DFT results

crystal, space group, case, functional, remark, net p spin on the atom (in its PAW sphere) [electrons]
A-La2O3, -, "Cu_La defect, charge +2, spin 1, about C1 symmetry, nucleus: O with 3 La at 2.28 to 2.36 Å, 3.23 Å from the atom with the most spin", HSE06, "a lower, rearranged state exists", 0.045
ZnO, -, "Cu_Zn–S_O pair, charge +2, spin 1/2, about C1 symmetry, nucleus: O with 4 Zn at 1.94 to 1.99 Å, 5.43 Å from the atom with the most spin", HSE06, -, 0.009
α-Al2O3, R-3c, "N_O–Zn_Al pair, charge +1, spin 1/2, about C1 symmetry, nucleus: O with 4 Al at 1.85 to 2.01 Å, 2.59 Å from the atom with the most spin", HSE06, this charge is never the stable one, 0.037
beta-Ga2O3, C2/m, "C_O–C_O pair, charge +1, spin 1/2, on the O site with 3 Ga at a mean 1.91 Å and the O site with 3 Ga at a mean 1.91 Å, about Ci symmetry, nucleus: O with 3 Ga at 1.83 to 1.95 Å, 2.72 Å from the atom with the most spin, mean of 2 alike", HSE06, -, 0.015
alpha-quartz SiO2, -, "Mg_Si–Na_i pair, charge 0, spin 1/2, about C1 symmetry, nucleus: O with 2 Si at 1.62 Å, 4.82 Å from the atom with the most spin", HSE06, -, 0.011
monoclinic HfO2, P21/c, "Os on Hf's site, charge 0, spin 1, about C1 symmetry, nucleus: O with 1 Os at 2.09 Å and 3 Hf at 2.16 to 2.29 Å, 2.09 Å from the atom with the most spin", HSE06, -, 0.032
monoclinic ZrO2, P2_1/c, "F_O–Mg_Zr pair, charge 0, spin 1/2, on the O site with 3 Zr at a mean 2.09 Å, about C1 symmetry, nucleus: O with 1 Mg at 2.18 Å and 2 Zr at 2.20 to 2.25 Å, with the most spin", HSE06, this charge is never the stable one, 0.690
hexagonal BN, -, "Be_B–Si_B pair, at the measured lattice, charge +1, spin 1/2, about C1 symmetry, nucleus: N with 3 B at 1.43 to 1.46 Å, 2.44 Å from the atom with the most spin", HSE06, -, 0.036
alpha-quartz GeO2, P3121, "Mg on Ge's site, charge +2, spin 2, about C1 symmetry, nucleus: O with 1 Ge at 1.80 Å, with the most spin", HSE06, "a lower, rearranged state exists; the ground state is unsure", 0.811
wurtzite AlN, P63mc, "Ge on Al's site next to a vacancy of N, charge -1, spin 1/2, about Cs symmetry, nucleus: N with 3 Al at 1.87 to 1.90 Å and 1 Ge at 2.01 Å, 4.37 Å from the atom with the most spin, mean of 2 alike", HSE06, this charge is never the stable one, 0.015
MgO, -, "Ga_Mg–Vac_Mg pair, charge 0, spin 1/2, about Cs symmetry, nucleus: O with 5 Mg at 2.00 to 2.06 Å, 3.05 Å from the atom with the most spin, mean of 2 alike", HSE06, "HSE06, which gave the structure, may spread the hole too far", 0.029
GaN, -, "In_Ga–Vac_Ga pair, charge 0, spin 3/2, about Cs symmetry, nucleus: N with 3 Ga at 1.92 to 1.93 Å, 3.61 Å from the atom with the most spin, mean of 2 alike", HSE06, -, 0.514